First-principles data

DFT (PBEsol) gives pyrite-type ZnSe$_{2}$ (space group Pa-3, cubic) a Δn (n$_{e}$ − n$_{o}$) of 0.000.

DFT-LDA gives HfNiGe (space group F-43m) a Δn (n$_{e}$ − n$_{o}$) of 0.000.

r²SCAN+D3(BJ)-ATM gives ordered ZrAuAl$_{0.75}$Ga$_{0.25}$ (space group P-43m, cubic) a Δn (n$_{e}$ − n$_{o}$) of 0.000.

DFT (PBEsol) gives CsRbNbVN4 (space group F-43m) a Δn (n$_{e}$ − n$_{o}$) of 0.000.

DFT (PBEsol) predicts that NaLiTeF6 (space group P312) (remark: doubtful) has a Δn (n$_{e}$ − n$_{o}$) of -0.033.

DFT (PBEsol) gives vacancy-ordered double perovskite Cs$_{2}$SnBr$_{6}$ a Δn (n$_{e}$ − n$_{o}$) of 0.000.

DFT (PBEsol) gives HfTi3Ni4Si4 (space group P-43m) a Δn (n$_{e}$ − n$_{o}$) of 0.000.

DFT (PBEsol) predicts that cubic CdS (space group F-43m, cubic) has a Δn (n$_{e}$ − n$_{o}$) of 0.000. Experimentally, CdS (P63mc) has a size of the birefringence of 0.018 (single crystal, at 650 nm).